Computed values

Task: estimate the LAK on r2SCAN geometries result for an O atom (bonded to 2 In and 2 Zn at 1.90 to 2.28 Å) (the lower in coupling of 2 such) in a-InGaZnO4 (cooling rate 270 K/ps) (defect-free, melt-quenched sample 6) (remark: such values missed their lab check; a learned potential made the glass).
Answer: quadrupole coupling C_Q of ¹⁷O -3.66 MHz